1. LaMn4O(BO3)3 (Cm): r²SCAN+U shifted to the HSE06 gap onset of direct absorption at 1 per μm 4.45 eV, computed onset above band gap 0.61 eV, onset of direct absorption at 10 per μm 5.81 eV, direct absorption at 589 nm 0.00 per μm, efficiency of an ideal solar cell 0.5 μm thick by direct absorption 0.0 %
2. RbCu2SbBr6 (R-3): r²SCAN+rVV10 shifted to the HSE06 gap onset of direct absorption at 1 per μm 3.19 eV, computed onset above band gap 0.19 eV, onset of direct absorption at 10 per μm 3.37 eV, direct absorption at 589 nm 0.00 per μm, efficiency of an ideal solar cell 0.5 μm thick by direct absorption 2.6 %
3. NH4CsCl2 (I41/amd): r²SCAN shifted to the HSE06 gap onset of direct absorption at 1 per μm 5.96 eV, computed onset above band gap 0.13 eV, onset of direct absorption at 10 per μm 6.71 eV, direct absorption at 589 nm 0.00 per μm, efficiency of an ideal solar cell 0.5 μm thick by direct absorption 0.0 %
4. NaClF4 (I-4m2): r²SCAN shifted to the HSE06 gap onset of direct absorption at 1 per μm 5.92 eV, computed onset above band gap 0.32 eV, onset of direct absorption at 10 per μm 6.45 eV, direct absorption at 589 nm 0.00 per μm, efficiency of an ideal solar cell 0.5 μm thick by direct absorption 0.0 %
5. Hf7SiO16 (P-1): r²SCAN shifted to the HSE06 gap onset of direct absorption at 1 per μm 6.33 eV, computed onset above band gap 0.19 eV, onset of direct absorption at 10 per μm 6.69 eV, direct absorption at 589 nm 0.00 per μm, efficiency of an ideal solar cell 0.5 μm thick by direct absorption 0.0 %
6. RbNbTeO6 (Imma): r²SCAN shifted to the HSE06 gap onset of direct absorption at 1 per μm 4.54 eV, computed onset above band gap 0.46 eV, onset of direct absorption at 10 per μm 4.90 eV, direct absorption at 589 nm 0.00 per μm, efficiency of an ideal solar cell 0.5 μm thick by direct absorption 0.0 %
7. RbTlPtF6 (P312): r²SCAN shifted to the HSE06 gap onset of direct absorption at 1 per μm 4.15 eV, computed onset above band gap 0.02 eV, onset of direct absorption at 10 per μm 5.81 eV, direct absorption at 589 nm 0.00 per μm, efficiency of an ideal solar cell 0.5 μm thick by direct absorption 0.0 %
8. GaSbCl6 (P21/c): r²SCAN+rVV10 shifted to the HSE06 gap onset of direct absorption at 1 per μm 4.86 eV, computed onset above band gap 0.09 eV, onset of direct absorption at 10 per μm 4.96 eV, direct absorption at 589 nm 0.00 per μm, efficiency of an ideal solar cell 0.5 μm thick by direct absorption 0.0 %
9. Tl2MnGeBr6 (R-3): r²SCAN+U+rVV10 shifted to the HSE06 gap onset of direct absorption at 1 per μm 3.35 eV, computed onset above band gap 0.29 eV, onset of direct absorption at 10 per μm 3.62 eV, direct absorption at 589 nm 0.00 per μm, efficiency of an ideal solar cell 0.5 μm thick by direct absorption 2.1 %
10. Lu2Mo3O12 (P-421m): r²SCAN shifted to the HSE06 gap onset of direct absorption at 1 per μm 5.16 eV, computed onset above band gap 0.17 eV, onset of direct absorption at 10 per μm 5.50 eV, direct absorption at 589 nm 0.00 per μm, efficiency of an ideal solar cell 0.5 μm thick by direct absorption 0.0 %
11. Li3NbO4 (P2/c): r²SCAN shifted to the HSE06 gap onset of direct absorption at 1 per μm 5.71 eV, computed onset above band gap 0.22 eV, onset of direct absorption at 10 per μm 5.86 eV, direct absorption at 589 nm 0.00 per μm, efficiency of an ideal solar cell 0.5 μm thick by direct absorption 0.0 %
12. KTlZnBr4 (P21/m): r²SCAN+rVV10 shifted to the HSE06 gap onset of direct absorption at 1 per μm 4.87 eV, computed onset above band gap 0.11 eV, onset of direct absorption at 10 per μm 5.05 eV, direct absorption at 589 nm 0.00 per μm, efficiency of an ideal solar cell 0.5 μm thick by direct absorption 0.0 %
13. RaCa2(CO3)2F2 (Cmcm): r²SCAN shifted to the HSE06 gap onset of direct absorption at 1 per μm 7.39 eV, computed onset above band gap 0.55 eV, onset of direct absorption at 10 per μm 8.47 eV, direct absorption at 589 nm 0.00 per μm, efficiency of an ideal solar cell 0.5 μm thick by direct absorption 0.0 %
14. CsGaHP3O10 (P2/c): r²SCAN shifted to the HSE06 gap onset of direct absorption at 1 per μm 7.87 eV, computed onset above band gap 0.86 eV, onset of direct absorption at 10 per μm 8.73 eV, direct absorption at 589 nm 0.00 per μm, efficiency of an ideal solar cell 0.5 μm thick by direct absorption 0.0 %
15. Cs3(BF4)F2 (Cmc21): r²SCAN shifted to the HSE06 gap onset of direct absorption at 1 per μm 6.97 eV, computed onset above band gap 0.22 eV, onset of direct absorption at 10 per μm 8.45 eV, direct absorption at 589 nm 0.00 per μm, efficiency of an ideal solar cell 0.5 μm thick by direct absorption 0.0 %
16. Zr(HPO4)2 (I41cd): r²SCAN shifted to the HSE06 gap onset of direct absorption at 1 per μm 6.60 eV, computed onset above band gap 0.19 eV, onset of direct absorption at 10 per μm 6.81 eV, direct absorption at 589 nm 0.00 per μm, efficiency of an ideal solar cell 0.5 μm thick by direct absorption 0.0 %
17. CuMgO2 (I41/amd): r²SCAN shifted to the HSE06 gap onset of direct absorption at 1 per μm 3.14 eV, computed onset above band gap 0.09 eV, onset of direct absorption at 10 per μm 3.33 eV, direct absorption at 589 nm 0.00 per μm, efficiency of an ideal solar cell 0.5 μm thick by direct absorption 3.3 %
18. Lu4Hf3O12 (P-1): r²SCAN shifted to the HSE06 gap onset of direct absorption at 1 per μm 6.25 eV, computed onset above band gap 0.05 eV, onset of direct absorption at 10 per μm 6.73 eV, direct absorption at 589 nm 0.00 per μm, efficiency of an ideal solar cell 0.5 μm thick by direct absorption 0.0 %
19. C30H28N6NiO4S2 (P-1): r²SCAN+rVV10 shifted to the HSE06 gap onset of direct absorption at 1 per μm 2.98 eV, computed onset above band gap 0.12 eV, onset of direct absorption at 10 per μm 3.15 eV, direct absorption at 589 nm 0.00 per μm, efficiency of an ideal solar cell 0.5 μm thick by direct absorption 4.8 %
20. Na3TeO3F3 (R3): r²SCAN shifted to the HSE06 gap onset of direct absorption at 1 per μm 4.63 eV, computed onset above band gap 0.07 eV, onset of direct absorption at 10 per μm 5.42 eV, direct absorption at 589 nm 0.00 per μm, efficiency of an ideal solar cell 0.5 μm thick by direct absorption 0.0 %
21. Na2PSeS2 (C2/m): r²SCAN shifted to the HSE06 gap onset of direct absorption at 1 per μm 4.07 eV, computed onset above band gap 0.52 eV, onset of direct absorption at 10 per μm 4.32 eV, direct absorption at 589 nm 0.00 per μm, efficiency of an ideal solar cell 0.5 μm thick by direct absorption 0.0 %
22. orthorhombic LaLuO3: r²SCAN shifted to the HSE06 gap onset of direct absorption at 1 per μm 6.44 eV, computed onset above band gap 0.08 eV, onset of direct absorption at 10 per μm 6.68 eV, direct absorption at 589 nm 0.00 per μm, efficiency of an ideal solar cell 0.5 μm thick by direct absorption 0.0 %
23. Ba5Tm8Zn4O21 (I4/m): r²SCAN shifted to the HSE06 gap (remark: 4f levels left out) onset of direct absorption at 1 per μm 5.54 eV, computed onset above band gap 0.58 eV, onset of direct absorption at 10 per μm 6.10 eV, direct absorption at 589 nm 0.00 per μm, efficiency of an ideal solar cell 0.5 μm thick by direct absorption 0.0 %
24. double perovskite La2MgSnO6: r²SCAN shifted to the HSE06 gap onset of direct absorption at 1 per μm 6.04 eV, computed onset above band gap 0.26 eV, onset of direct absorption at 10 per μm 6.34 eV, direct absorption at 589 nm 0.00 per μm, efficiency of an ideal solar cell 0.5 μm thick by direct absorption 0.0 %